Calculated properties

rubidium beryllium phosphide (Rb4BeP2) (space group R-3m, #166) was studied in hybrid DFT (HSE06), where its calculated direct band gap equals 1.84 eV. bismuth iridium bromide (BiIrBr) (space group P-3m1, #164) was studied in hybrid DFT (HSE06), where its calculated direct band gap equals 1.79 eV. cesium potassium nickel oxide (Cs2K2NiO4) (space group Pmmn, #59) was studied in DFT (r2SCAN), where its calculated direct band gap equals 0.29 eV. Within hybrid DFT (HSE06), CsAuBrCl2 (space group I4/mmm, #139) is found to have a calculated direct band gap of 1.14 eV and a calculated electronic band gap E_g with SOC included of 1.08 eV. Within DFT (r2SCAN), cesium calcium hydride (Cs2CaH4) (space group I4/mmm, #139) is found to have a calculated direct band gap of 3.47 eV. FeSbS (space group P21/c, #14) was studied in DFT (PBE), where its calculated direct band gap equals 0.65 eV. CaBiO2(NO2) (space group Cm, #8) was studied in hybrid DFT (HSE06), where its calculated direct band gap equals 3.90 eV, its ρ equals 5.16 g/cc and its formation energy with respect to competing phases equals 67 meV per atom. Within DFT (r2SCAN), Na2CaSiO4 (space group I-4, #82) is found to have a calculated direct band gap of 4.33 eV. Bi2GeTe4 (space group R-3m, #166) was studied in hybrid DFT (HSE06), where its calculated direct band gap equals 1.09 eV. Experiment gives it a band gap of 0.23 eV. BaFe2O3S (space group P-31m) was studied in DFT (PBE), where its calculated direct band gap equals 1.46 eV. Rb3Au3Sb2 (space group R-3m) was studied in DFT (r2SCAN), where its calculated direct band gap equals 1.46 eV. Within r2SCANh, ordered SrZr0.5Ti0.5O3 (space group Fm-3m, #225) is found to have a calculated direct band gap of 3.79 eV, a ρ of 5.27 g/cc and a formation energy with respect to competing phases of 25 meV per atom.